calcite CaCO3 (#167) was studied in r2SCAN, where its strongest infrared line equals 1412 cm-1, its strongest infrared line's intensity equals 2899 km/mol, its total infrared intensity equals 3814 km/mol and its highest polar longitudinal frequency equals 1560 cm-1.
Within r2SCAN, orthorhombic BeSiN2 (#33) is found to have a strongest infrared line of 783 cm-1, a strongest infrared line's intensity of 728 km/mol, a total infrared intensity of 4583 km/mol and a highest polar longitudinal frequency of 1105 cm-1.